formula  space group  case  method  remark  result
Cu  Fm-3m  randomly placed Ru atoms on Cu sites, 5.8 per 100 lattice sites  DFT (PBEsol)  -  density of states at the Fermi level 0.38 states/(eV atom)
elemental ruthenium  P6₃/mmc, #194  randomly distributed substitutional Mg on Ru sites, N_defects/N_sites = 3.1/100  r2SCAN on PBEsol geometries  -  density of states at the Fermi level 0.78 states/(eV atom)
niobium monophosphide  I4₁md, #109  unsupported (100) film with a thickness of 0.67 nm, made, 4 atomic layers thick, top surface covered by an ordered fluorine overlayer at 2.6 atoms nm⁻²  r2SCAN meta-GGA  -  density of states at the Fermi level (per atom of the conductor) 0.463 states/(eV atom)
titanium disilicide  Fddd, #70  unsupported (111) film with a thickness of 0.87 nm, made, a<b<c axis convention, 14 atomic layers, both sides ending in Si with the cut 0.28 Å above the next Si layer, ordered layer of adsorbed F (4.4 atoms/nm²) on the top surface  PBEsol on rescaled r2SCAN geometries  -  density of states at the Fermi level (per atom of the conductor) 0.392 states/(eV atom)
Re  P63/mmc  free-standing 1.19 nm thick (10-10) film, 10 atomic layers, both faces Re-terminated and cut 0.80 Å above the next layer  PBEsol + non-self-consistent spin-orbit coupling on rescaled r2SCAN geometries  -  density of states at the Fermi level 0.871 states/(eV atom)
Ir  Fm-3m  randomly placed Rh atoms on Ir sites, 5.8 per 100 lattice sites  LDA on PBEsol geometries  -  density of states at the Fermi level 0.88 states/(eV atom)
ditungsten nitride  I4₁/amd, #141  unsupported (001) film with a thickness of 0.79 nm, made, 12 atomic planes, both surfaces ending in W 0.14 Å above the adjacent N plane as cut  RPBE on rescaled r2SCAN geometries  -  density of states at the Fermi level 0.447 states/(eV atom)
osmium monosilicide  Pm3̄m, #221  free-standing [111] NW (diameter 0.94 nm), modeled as a periodic Os₁₄Si₁₄ cell of 28 atoms  PBEsol on rescaled r2SCAN geometries  -  density of states at the Fermi level 0.890 states/(eV atom)
Al3Ti  I4/mmm  free-standing 1.13 nm thick (101) film, D022 structure, 13 atomic layers, both faces Al-terminated and cut 0.87 Å above the next Al layer  PBEsol on rescaled r2SCAN geometries  -  density of states at the Fermi level 0.401 states/(eV atom)
Al3Zr  I4/mmm  free-standing 0.79 nm diameter [110] nanowire, D023 structure, 16 atoms per repeat, as Al12Zr4  PBEsol on rescaled r2SCAN geometries  run without spin, though it may be magnetic  density of states at the Fermi level 0.659 states/(eV atom)
OsAl  Pm3̄m, #221  unsupported (111) film with a thickness of 3.03 nm, made, 35-layer slab, Al-terminated on both sides  RPBE on rescaled r2SCAN geometries  -  density of states at the Fermi level 0.793 states/(eV atom)
elemental rhodium  Fm3̄m, #225  randomly distributed substitutional Ir on Rh sites, N_defects/N_sites = 5.8/100  DFT (PBEsol)  -  density of states at the Fermi level 1.2 states/(eV atom)
NiSi  Pnma  randomly placed Nb atoms on Ni sites, 6.2 per 100 lattice sites, or 12% of the Ni sites  DFT (PBEsol)  a cell changed shape, which a film might not allow; not fully relaxed  density of states at the Fermi level 0.37 states/(eV atom)
copper dialuminide  I4/mcm, #140  randomly distributed substitutional Ni on Cu sites, 6.2 defects per 100 lattice sites, i.e. 19% of the Cu sublattice  DFT (PBEsol)  -  density of states at the Fermi level 0.38 states/(eV atom)
wolfram  Im3̄m, #229  randomly distributed substitutional Ag on W sites, N_defects/N_sites = 3.0/100  DFT (PBEsol)  -  density of states at the Fermi level 0.48 states/(eV atom)
CoSi2  Fm-3m  free-standing 1.13 nm thick (110) film, 6 atomic layers, with 5 N atoms/nm² adsorbed in an ordered layer on the top face  PBEsol on rescaled r2SCAN geometries  -  density of states at the Fermi level (per atom of the conductor) 0.456 states/(eV atom)
Al₂Sc  Fd3̄m, #227  unsupported (110) film with a thickness of 0.62 nm, made, 5-layer slab, Al-terminated on both sides  RPBE on rescaled r2SCAN geometries  functionals differ widely on its moments  density of states at the Fermi level 0.825 states/(eV atom)
molybdenum  Im3̄m, #229  randomly distributed substitutional Ni on Mo sites, N_defects/N_sites = 3.0/100  LDA on PBEsol geometries  -  density of states at the Fermi level 0.65 states/(eV atom)
elemental tantalum  Im3̄m, #229  randomly distributed substitutional Sn on Ta sites, N_defects/N_sites = 6.0/100  DFT (PBEsol)  -  density of states at the Fermi level 1.1 states/(eV atom)
rhodium monosilicide  Pnma, #62  randomly distributed substitutional Rh on Si sites, 12.0 defects per 100 lattice sites, i.e. 24% of the Si sublattice  DFT (PBEsol)  the lattice partly rebuilt itself on relaxing; a cell changed shape, which a film might not allow; not fully relaxed  density of states at the Fermi level 0.59 states/(eV atom)
Al  Fm-3m  randomly placed In atoms on Al sites, 25.0 per 100 lattice sites  r2SCAN on PBEsol geometries  a cell changed shape, which a film might not allow  density of states at the Fermi level 0.41 states/(eV atom)
nickel  Fm3̄m, #225  free-standing [111] NW (diameter 0.56 nm), 14 atoms/cell  r2SCAN on rescaled PBEsol geometries  a lower magnetic state may have been missed  density of states at the Fermi level 0.782 states/(eV atom)
Al₃Ir  P6₃/mmc, #194  unsupported (112̄0) film with a thickness of 0.43 nm, made, number of atomic layers N = 2  PBEsol on rescaled r2SCAN geometries  -  density of states at the Fermi level 0.390 states/(eV atom)
trimolybdenum silicide  Pm3̄n, #223  unsupported (100) film with a thickness of 0.18 nm, made, 1 atomic plane(s), mixed Mo-Si plane exposed top and bottom  RPBE on rescaled r2SCAN geometries  partly reconstructed from the ideal cut; functionals differ widely on its moments  density of states at the Fermi level 0.195 states/(eV atom)